Computed values

Er4Ni13C4 (Cmmm) | r²SCAN | compression modulus 177 GPa
La2ZrCo9 (R-3m) | r²SCAN | magnetic moment per atom 0.96 μ_B/atom
ZnGa8Al5 (I-4) | r²SCAN | spectral reflectance R(λ) at 450 nm 83 % | spectral reflectance R(λ) at 550 nm 82 % | spectral reflectance R(λ) at 633 nm 80 % | spectral reflectance R(λ) at 650 nm 80 %
Ba3PbCl8 (I4/mmm) | r2SCAN shifted to the HSE06 gap + SOC | refractive index n (λ → ∞) 1.81 | electronic contribution to the dielectric constant 3.29 | index of refraction n for 589 nm light 1.85 | long-wavelength Δn 0.000 | birefringence (λ = 589 nm) 0.000 | Abbe value 28
C15H18N4O2 (P-1) | r2SCAN+rVV10 | m*_h (8° off [011]) 31 m0
NbGa3 (I4/mmm) | r²SCAN | C11 264 GPa | C12 104 GPa | C13 55.8 GPa | C33 275 GPa | C44 88.0 GPa | C66 127 GPa
CuAgSb (I4/mmm) | r²SCAN | DOS(E_F) 0.36 per eV per atom
Tl2PuBr2Cl4 (C2/m) | r2SCAN+rVV10 | volume per atom 30.6 Å^3/atom
K4Au7Ge2 (R-3m) | r²SCAN | K 3p orbital occupancy per atom 6.0 | E_F-referenced center of mass of the occupied K 3p partial DOS -15.45 eV | Au 5d orbital occupancy per atom 9.8 | E_F-referenced center of mass of the occupied Au 5d partial DOS -4.56 eV | Ge 4s orbital occupancy per atom 1.5 | E_F-referenced center of mass of the occupied Ge 4s partial DOS -9.11 eV
CaY2Te3 (P-3m1) | r2SCAN+rVV10 | worst-axis resistivity scaling figure of merit ρ_0 × λ 107 ×10⁻¹⁶ Ω m²
TaNb2Ru (F-43m) | r²SCAN | Bader partial charge averaged over Ta sites 0.60 e | Bader partial charge averaged over Nb sites 0.43 e | Bader partial charge averaged over Ru sites -1.46 e
MgZnSe2 (Pmc2_1) | r2SCAN+rVV10 shifted to the HSE06 gap | n_a(589 nm) 2.38 | RI at 589 nm (along b) 2.36 | c-axis refractive index at 589 nm 2.38
Cu4NiS4 (I-42m) | HSE06 | magnitude of the largest Ni magnetic moment within atomic spheres 1.28 μ_B
Cs4ZnBi2 (C222_1) | HSE06 | calculated lowest direct bandgap 1.33 eV | calculated band gap with SOC 0.66 eV | calculated minimum direct band gap with spin-orbit coupling 0.89 eV
TlPb2Cl6 (P42/mnm) | r2SCAN+rVV10 | Tl 6s orbital occupancy per atom 1.5 | E_F-referenced center of mass of the occupied Tl 6s partial DOS -4.42 eV | Tl 6p orbital occupancy per atom 1.0 | Pb 6s orbital occupancy per atom 2.0 | E_F-referenced center of mass of the occupied Pb 6s partial DOS -6.83 eV | Pb 6p orbital occupancy per atom 1.2
Y4NBr3Cl2 (C2/m) | r2SCAN+rVV10 | Bader partial charge averaged over Y sites 1.57 e | Bader partial charge averaged over N sites -2.20 e | Bader partial charge averaged over Br sites -0.82 e | Bader partial charge averaged over Cl sites -0.81 e